DFT results

Q: What does r²SCAN give for wurtzite GaN with Be on 16.7% of the cation sites and Ge on 16.7% of the cation sites (stress-free, one quasi-random Ga32Be8Ge8N48 cell) (remark: not checked against measurements)?
A: The electromechanical coupling kt² is 0.7 %.

Q: What does r²SCAN+rVV10 give for wurtzite ZnS doped with 8.33% Ca on the cation sites (zero external stress, random alloy modelled by one Zn₄₄Ca₄S₄₈ SQS) (remark: not checked against measurements)?
A: The electromechanical coupling kt² is 3.9 %.

Task: estimate the HSE06 result for wurtzite ZnS with Mg on 50% of the cation sites (stress-free, one quasi-random Zn24Mg24S48 cell) (remark: not checked against measurements).
Answer: electromechanical coupling kt² 2.1 %

Q: What does LDA give for wurtzite-type GaN with lithium substituted on 8.33% and zirconium on 16.7% of the cation sites (zero external stress, random alloy modelled by one Ga₃₆Zr₈Li₄N₄₈ SQS) (remark: not checked against measurements)?
A: The electromechanical coupling kt² is 11.1 %.

Task: estimate the HSE06 result for wurtzite-type GaN with beryllium substituted on 25% and germanium on 25% of the cation sites (zero external stress, random alloy modelled by one Ga₂₄Be₁₂Ge₁₂N₄₈ SQS) (remark: not checked against measurements).
Answer: electromechanical coupling kt² 0.7 %

Task: estimate the PBEsol result for wurtzite-type GaN with magnesium substituted on 16.7% and hafnium on 16.7% of the cation sites (film orientation (0001), 0% biaxial strain, Ga₃₂Mg₈Hf₈N₄₈ simulation cell, one quasi-random structure) (remark: not checked against measurements).
Answer: electromechanical coupling kt² 8.5 %

Task: estimate the HSE06 result for wurtzite ZnS doped with 50% Cd on the cation sites (zero external stress, random alloy modelled by one Zn₂₄Cd₂₄S₄₈ SQS) (remark: not checked against measurements).
Answer: electromechanical coupling kt² 0.9 %

Q: What does PBEsol give for wurtzite-type GaN with calcium substituted on 12.5% and germanium on 12.5% of the cation sites (zero external stress, random alloy modelled by one Ga₃₆Ca₆Ge₆N₄₈ SQS) (remark: not checked against measurements)?
A: The electromechanical coupling kt² is 2.3 %.

Q: What does LDA give for wurtzite ZnO doped with 25% Ca on the cation sites (film orientation (0001), +3% biaxial strain, Zn₃₆Ca₁₂O₄₈ simulation cell, one quasi-random structure) (remark: not checked against measurements)?
A: The electromechanical coupling kt² is 25.5 %.